| Crystal | Space group | Case | Theory | Remark | Substitution energy [eV] |
|---|---|---|---|---|---|
| Mg6ZnAl | P-6m2 | Sn_Al center, 1/6 substitution | DFT-LDA | doubtful: it includes the strain energy of another functional's geometry | -0.35 |
| ZrGe2N4 | R3m | Ga substituting for Ge (3-fold site), 1 in 8 | OFR2 | doubtful: it includes the strain energy of another functional's geometry | 0.36 |
| Ti4PdS8 | C2/m | P substituting for S (site 1 of 3), 1 in 16 | PET-OMat-S (machine-learned potential) | - | 1.25 |
| wurtzite InN | P63mc | Se substituting for In, 1 in 24 | r2SCAN+D4 | - | 4.55 |
| Cd2Hg2STe3 | Pmm2 | P_Te center (site 1 of 3), 1/12 substitution | PBEsol+D3(BJ) | doubtful: it includes the strain energy of another functional's geometry | 1.03 |
| SnGe3SeTe3 | Pm | In_Sn center, 1/4 substitution | PET-OMat-S (machine-learned potential) | - | -0.05 |
| Co3PtAl4 | P4/mmm | Si substituting for Al, 1 in 16 | r2SCAN+SOC | doubtful: it includes the strain energy of another functional's geometry | 0.59 |
| CdSiP2 (cadmium silicon diphosphide) | I-42d | Pd_Cd center, 1/10 substitution | HSE06 hybrid DFT | - | 0.47 |
| alpha-ditantalum carbide | - | Ge_Ta center, 1/18 substitution | r2SCAN meta-GGA | - | 3.57 |
| Ba2Rh3IrSn4 | P-4m2 | Sb_Sn center (site 2 of 3), 1/16 substitution | r2SCAN meta-GGA | - | -0.26 |
| CdHg3Te4 | P-4m2 | Zn_Hg center (site 2 of 2), 1/12 substitution | HSE06 hybrid DFT | doubtful: it includes the strain energy of another functional's geometry | -0.61 |
| Ba2SrPd4Bi3 | C222 | Cd_Bi center (5-fold site), 1/9 substitution | DFT (PBEsol) | - | 0.78 |